Calculated properties

Q: What does ωB97M-V//r²SCAN+rVV10 give for the reaction SiH4(g) + H* → SiH3* + H2(g) (exchange with a surface group; the molecule's Si atom gives one of its own H atoms to the leaving group, and takes the surface's) at a surface Si atom that is rebonded to a step on H-covered Si(001)-2×1 with rebonded SB steps (4.73 nm² cell) (remark: not checked against measurements)?
A: The pre-reaction adsorption energy, negative when bound is -0.27 eV, the E(separated products) − E(separated reactants) is -0.08 eV, the ΔE_rxn from the separated reactants to the adsorbed products, prior to desorption is -0.15 eV and the E_des (product) is 0.07 eV.